Calculated properties

Q: What does GGA-PBEsol give for WNb2Hf2C5 (R3m)?
A: The lowest q = 0 optical phonon frequency ν_opt (minus sign if imaginary) is 80.94 1/cm.

Q: What does r²SCAN give for Ag3NiBa2Si2 (P3m1)?
A: The electronic DOS in a window of about ±0.2 eV centered on the Fermi energy is 0.421 states/eV per atom, the arithmetic mean of the Voigt and Reuss shear moduli is 22.15 GPa, the VRH Young's modulus is 58.83 GPa, the elastic stiffness constant C11 is 107.6 GPa, the elastic stiffness constant C12 is 50.94 GPa and the elastic stiffness constant C13 is 28.81 GPa.